Computed values

formula & space group & functional & ε′(633 nm) & absorptive part ε$_2$ of the complex permittivity for 633 nm light \\
\hline
ZrAgIn & P-6m2 & r²SCAN & -1.0 & 19 \\
Hf$_5$Sn$_2$C$_3$ & R-3m & r²SCAN & 3.2 & 18 \\
Ba$_2$CuTe$_2$F$_2$ & P-4m2 & r2SCAN+rVV10 & 4.5 & 2.1 \\
NbRh$_5$Pt$_6$ & Immm & r²SCAN & -17 & 33 \\
EuAu$_2$Si$_2$ & I4/mmm & r²SCAN & 2.6 & 13 \\
BaPtP & P-6m2 & r²SCAN & -6.8 & 9.1 \\
CaLa2YSe4 & P2/m & r2SCAN+rVV10 & -0.12 & 3.1 \\
Ti$_3$Nb$_2$Pt & Cmmm & r²SCAN & -5.5 & 24 \\
BaIrZn$_2$Ga & P4/mmm & r²SCAN & 13 & 7.6 \\
ScTi2Pd9 & P4/mmm & r²SCAN & 1.2 & 47 \\
Pd5Zn & R32 & r²SCAN & -8.4 & 20 \\
Hf$_3$Zr$_3$PtBi$_2$ & P-62m & r²SCAN & 0.74 & 22 \\